First-principles data

- strontium-doped Hf<sub>0.5</sub>Zr<sub>0.5</sub>O<sub>2</sub>, antipolar orthorhombic phase (Pbca), 3.12% of cation sites doped, 1.56% of oxygen sites vacant as compensation, ε<sub>xx</sub> = ε<sub>yy</sub> = -3% referred to the polar phase's (001) plane, this phase's own lowest-energy orientation, one SQS realization, Zr<sub>16</sub>Hf<sub>15</sub>SrO<sub>63</sub>: LDA (remark: not checked against measurements) calculated band gap (counting any defect levels) 3.93 eV
- zb-ZnO with 8.33% of the cations replaced by Li and 4.17% of the O sites left vacant for charge compensation, zero external stress, random alloy modelled by one Zn<sub>44</sub>Li<sub>4</sub>O<sub>46</sub> SQS: HSE06 on r2SCAN+rVV10 geometries (remark: this method missed its lab check) calculated band gap (counting any defect levels) 2.43 eV
- wurtzite ZnO with Na on 8.33% of the cation sites and In on 8.33% of the cation sites, stress-free, one quasi-random Zn40Na4In4O48 cell: HSE06 on r2SCAN+rVV10 geometries (remark: this method missed its lab check) calculated band gap (counting any defect levels) 2.04 eV
- anatase TiO2 with 1 La for Ti and 1 Cl for O in 16 formula units, lowest arrangement found, stress-free, space group P1: DD-PBE0 on r2SCAN+rVV10 geometries (remark: not checked against measurements) calculated band gap 3.77 eV
- HfO<sub>2</sub>:(Al,P) in the polar Pca2₁ phase, on 3.12% and 3.12% of cation sites respectively, stress-free, single Hf<sub>30</sub>AlPO<sub>64</sub> special quasirandom structure, lowest-barrier path found without constraints for polarization reversal in 32 formula units: HSE06 on r2SCAN+rVV10 geometries (remark: a more distorted form of the stress-free polar phase is lower) calculated band gap (at the transition state) 6.08 eV
- polar orthorhombic (Pca21) HfO2 with N on 1.56% of the anion sites and F on 1.56% of the anion sites, stress-free, Hf32O62NF cell, uniform polarization reversal with the polar and spacer layers swapping roles: HSE06 on r2SCAN+rVV10 geometries (remark: another path to the same state is lower) calculated band gap (at the transition state) 5.86 eV
- layered hexagonal (held flat) ZnO with Se on 8.33% of the anion sites, Zn<sub>48</sub>O<sub>44</sub>Se<sub>4</sub> supercell, zero stress: HSE06 on r2SCAN+rVV10 geometries (remark: this method missed its lab check) calculated band gap (counting any defect levels) 2.32 eV
- bilayer of GaSe-type GaInTe2 (Te-Ga-In-Te from the bottom) on GaSe-type GaInTe2 (Te-In-Ga-Te from the bottom) in AbbA BaaB stacking, bottom-up stacking notation, uppercase anions: rev-vdW-DF2 with spin-orbit coupling (remark: not checked against measurements) calculated band gap 0.64 eV
- wurtzite Al0.75Sc0.25N with O on 6.25% of the anion sites and compensating vacancies on 2.08% of the cation sites, (0001) film at +1% biaxial strain, one quasi-random Al35Sc12N45O3 cell, lowest unconstrained path found for polarization reversal in 48 formula units: HSE06 on r2SCAN+rVV10 geometries calculated band gap (at the transition state) 4.18 eV
- perovskite (BaZrO<sub>3</sub>)_8 containing 1 Zr-site Nb and 1 O-site N, most stable configuration found, fully relaxed cell, P4 symmetry: HSE06 on r2SCAN+rVV10 geometries (remark: not checked against measurements) calculated band gap 3.81 eV
- sphalerite-type ZnO with La occupying 4.17% of the cation sublattice and compensating vacancies occupying 2.08% of it, zero external stress, random alloy modelled by one Zn<sub>45</sub>La<sub>2</sub>O<sub>48</sub> SQS: PBEsol (remark: the same calculation in HSE06 missed its lab check) calculated band gap (counting any defect levels) 0.85 eV
- wurtzite BeO containing 8.33 at.% magnesium relative to total cations, zero external stress, random alloy modelled by one Be<sub>44</sub>Mg<sub>4</sub>O<sub>48</sub> SQS: HSE06 on r2SCAN+rVV10 geometries (remark: this method missed its lab check) calculated band gap (counting any defect levels) 8.81 eV
- rock-salt ZnO co-doped with 4.17 at.% Li and 4.17 at.% B (cation basis), zero external stress, random alloy modelled by one Zn<sub>44</sub>Li<sub>2</sub>B<sub>2</sub>O<sub>48</sub> SQS: PBEsol (remark: the same calculation in HSE06 missed its lab check) calculated band gap (counting any defect levels) 1.02 eV
- rock-salt Al<sub>0.75</sub>Sc<sub>0.25</sub>N co-doped with 2.08 at.% Mg and 2.08 at.% Zr (cation basis), zero external stress, random alloy modelled by one Al<sub>34</sub>Sc<sub>12</sub>ZrMgN<sub>48</sub> SQS: r2SCAN+rVV10 (remark: the same calculation in HSE06 missed its lab check) calculated band gap (counting any defect levels) 1.94 eV
- zinc blende AlN with Mg on 25% of the cation sites and Sn on 25% of the cation sites, stress-free, one quasi-random Al24Mg12Sn12N48 cell: r2SCAN+rVV10 (remark: the same calculation in HSE06 missed its lab check) calculated band gap (counting any defect levels) 1.36 eV
- Hf<sub>0.5</sub>Zr<sub>0.5</sub>O<sub>2</sub> in the antipolar Pbca structure with a cation-site Ti doping level of 12.5%, ε<sub>xx</sub> = ε<sub>yy</sub> = -2% referred to the polar phase's (001) plane, this phase's own lowest-energy orientation, one SQS realization, Hf<sub>14</sub>Zr<sub>14</sub>Ti<sub>4</sub>O<sub>64</sub>: PBEsol (remark: not checked against measurements) calculated band gap (counting any defect levels) 2.94 eV
- wurtzite-type ZnO containing Y at 4.17% of cation sites and charge-balancing cation vacancies at 2.08% of cation sites, zero external stress, random alloy modelled by one Zn<sub>45</sub>Y<sub>2</sub>O<sub>48</sub> SQS: HSE06 on r2SCAN+rVV10 geometries (remark: this method missed its lab check) calculated band gap (counting any defect levels) 2.63 eV
- rock salt GaN with P on 4.17% of the anion sites, Ga<sub>48</sub>P<sub>2</sub>N<sub>46</sub> supercell, zero stress: HSE06 on r2SCAN+rVV10 geometries (remark: this method missed its lab check) calculated band gap (counting any defect levels) 2.41 eV
- zinc-blende-type AlN alloyed with Sr and Si at cation fractions of 4.17% and 4.17%, respectively, zero external stress, random alloy modelled by one Al<sub>44</sub>Sr<sub>2</sub>Si<sub>2</sub>N<sub>48</sub> SQS: HSE06 on r2SCAN+rVV10 geometries (remark: this method missed its lab check) calculated band gap (counting any defect levels) 3.00 eV
- parallel AbC AbbA stacking of a GaSe-prototype AlSe layer on a SnS<sub>2</sub> layer, atomic planes listed from the bottom, A/B/C for anions, layers strained to share one in-plane unit cell: r2SCAN+rVV10 (remark: not checked against measurements) calculated band gap 0.91 eV
- (Ca, Nb)-codoped w-GaN with Ca on 33.3% and Nb on 16.7% of cation sites, stress-free, single Ga<sub>24</sub>Ca<sub>16</sub>Nb<sub>8</sub>N<sub>48</sub> special quasirandom structure, lowest-barrier path found without constraints for polarization reversal in 48 formula units: HSE06 on r2SCAN+rVV10 geometries calculated band gap (at the transition state) 2.09 eV
- (001) superlattice composed of the perovskites BaTiO<sub>3</sub> and BaSnO<sub>3</sub>, 1:1 layering, zero stress, Amm2: HSE06 on r2SCAN+rVV10 geometries (remark: not checked against measurements) calculated band gap 3.90 eV
- non-centrosymmetric orthorhombic Pca21 ZrO<sub>2</sub> with S on 6.25% of the anion positions, unclamped Zr<sub>32</sub>O<sub>60</sub>S<sub>4</sub> supercell, homogeneous polarization inversion via centrosymmetric Pbcm, O shifting across the cation planes: HSE06 on r2SCAN+rVV10 geometries calculated band gap (at the transition state) 3.56 eV
- defective SrZrO<sub>3</sub> in the perovskite structure with 1 O vacancy and 2 Zr-site Er per 8 f.u., most stable configuration found, stress-free, Pm symmetry: HSE06 on r2SCAN+rVV10 geometries (remark: not checked against measurements; 4f levels left out) calculated band gap 4.28 eV